Computed values

InAlSb2 (Amm2) by r²SCAN -> first-shell In bond distance (max.) 3.298 Å
Ga2InP2As (Imm2), -0.8% [100] uniaxial strain by GGA-PBEsol -> first-shell In bond distance (max.) 2.583 Å, average Poisson strain 0.190 %
InGaAl3P5 (Imm2), (010)-plane biaxial strain: +1.2% by GGA-PBEsol -> first-shell In bond distance (max.) 2.530 Å, out-of-plane strain ε⊥ for the (010) orientation -0.742 %
Au4In7Bi (Amm2), (100)-plane biaxial strain: +0.8% by GGA-PBE -> first-shell In bond distance (max.) 3.415 Å, out-of-plane strain ε⊥ for the (100) orientation -0.712 %
CuZnInSb2 (Pmmm) by GGA-PBE -> first-shell In bond distance (max.) 3.138 Å
In4N3As (Pmm2) by GGA-PBEsol -> first-shell In bond distance (max.) 2.215 Å
InBi (Immm), -0.5% [100] uniaxial strain by GGA-PBEsol -> first-shell In bond distance (max.) 3.295 Å, average Poisson strain 0.100 %
In4Al2N5P (Cm), (001)-plane biaxial strain: +3.6% by GGA-PBEsol -> first-shell In bond distance (max.) 2.450 Å, out-of-plane strain ε⊥ for the (001) orientation -2.516 %
InGa3PAs3 (Pm), -1.5% [010] uniaxial strain by GGA-PBEsol -> first-shell In bond distance (max.) 2.582 Å, average Poisson strain 0.361 %
InGaTeSe (Ima2), +2% [100] uniaxial strain by r²SCAN -> first-shell In bond distance (max.) 3.599 Å, average Poisson strain -0.518 %
Sc4In3YN8 (Pm), (001)-plane biaxial strain: +1.6% by r²SCAN -> first-shell In bond distance (max.) 2.401 Å, out-of-plane strain ε⊥ for the (001) orientation -0.804 %
InGaSb2 (Cm), +1.2% biaxial strain in the (100) plane by GGA-PBEsol -> first-shell In bond distance (max.) 2.838 Å, out-of-plane strain ε⊥ for the (100) orientation -0.701 %
In2PbP2 (Cmcm), +0.8% uniaxial strain along [100] by GGA-PBEsol -> first-shell In bond distance (max.) 3.251 Å, average Poisson strain -0.133 %
In2GaAlAs4 (Pmm2) by GGA-PBEsol -> first-shell In bond distance (max.) 2.614 Å
SrGa2In2 (Imm2), (010)-plane biaxial strain: -2.4% by GGA-PBE -> first-shell In bond distance (max.) 2.919 Å, out-of-plane strain ε⊥ for the (010) orientation 2.227 %
YIn2Ga9N12 (P1), (010)-plane biaxial strain: +1.5% by GGA-PBE -> first-shell In bond distance (max.) 2.208 Å, out-of-plane strain ε⊥ for the (010) orientation -1.082 %
InGaAsSb (Pmm2), -2.25% [010] uniaxial strain by GGA-PBEsol -> first-shell In bond distance (max.) 2.773 Å, average Poisson strain 0.586 %
Ag3In4Sn (Pm), +2% [001] uniaxial strain by GGA-PBEsol -> first-shell In bond distance (max.) 3.759 Å, average Poisson strain -0.599 %
In2GaYN4 (Pm), +1% [001] uniaxial strain by r²SCAN -> first-shell In bond distance (max.) 2.182 Å, average Poisson strain -0.385 %
In6PAs2Sb3 (Cm), (100)-plane biaxial strain: -1% by r²SCAN -> first-shell In bond distance (max.) 3.194 Å, out-of-plane strain ε⊥ for the (100) orientation 0.692 %
Ag2In (Cm), (001)-plane biaxial strain: +1.2% by r²SCAN -> first-shell In bond distance (max.) 3.190 Å, out-of-plane strain ε⊥ for the (001) orientation -1.190 %
NiAl2In (P2/m), (001)-plane biaxial strain: -2.4% by GGA-PBE -> first-shell In bond distance (max.) 2.983 Å, out-of-plane strain ε⊥ for the (001) orientation 1.923 %
InAlAsSb (Pmm2), +2.4% uniaxial strain along [001] by GGA-PBEsol -> first-shell In bond distance (max.) 2.784 Å, average Poisson strain -0.795 %
In5GaP2Sb4 (Cm), (001)-plane biaxial strain: -2% by GGA-PBE -> first-shell In bond distance (max.) 2.855 Å, out-of-plane strain ε⊥ for the (001) orientation 1.231 %